crystal, space group, case, theory, remark, calculated widest gap near the Fermi level [eV], calculated gap between filled and empty levels [eV], experiment
potassium barium thorium sulfide K2BaThS4, P2/m, "Br incorporated on the S sublattice (next to 2 Ba, 3 K and 1 Th), on 1 of 16 sublattice sites", r2SCAN+D4, "doubtful: the moment doesn't fit the electron count, so bands are partly filled on this k-mesh", 2.747, 0.000, -
Al5As4Sb, Cm, -, mBJ, -, 1.561, 1.561, -
indium gallium aluminum arsenide InGaAl4As6, P3m1, "neutral As-on-In antisite defect, 48-atom host supercell", r2SCAN0, -, 1.542, 1.542, -
cubic BaF2, Fm-3m, "neutral He interstitial, 24-atom host supercell", DFT (r2SCAN), -, 7.487, 7.487, undoped BaF2 (Fm-3m): band gap = 10.5 eV
AuCsH3N, C2/c, -, HSE03, -, 0.995, 0.995, -
SnGe6Si, I-4, "Al substituting for Ge (site 2 of 3), 1 in 24", hybrid DFT (HSE06), doubtful: the cell isn't fully relaxed, 0.430, 0.000, -
orthorhombic BaSi2, -, -, hybrid DFT (HSE06), -, 1.258, 1.258, "band gap = 1.3 eV (orthorhombic BaSi2 type, 300 K, indirect)"
TlCuHfSe3, Cmcm, -, B3LYP, -, 1.772, 1.772, -